Simulation summary

formula & symmetry & method & calculated direct gap E$_{g}$^dir [eV] & calculated energy gap including spin-orbit interaction [eV] \\
\hline
rhombohedral BaCl$_{6}$Pd & R-3, rhombohedral & DFT-HSE06 & 2.45 & 2.40 \\
monoclinic Se$_{5}$Te & C2, monoclinic & DFT-HSE06 & 1.51 & 1.33 \\